DFT results

gallium nitride (P6_3mc), wurtzite structure, in shear on (11-22) along [-1-123], other stresses relaxed by HSE06 on r2SCAN geometries (remark: the same calculation in r2SCAN missed its lab check) -> theoretical strength in shear τth (estimated at the strain of the r²SCAN stress peak) 21.6 GPa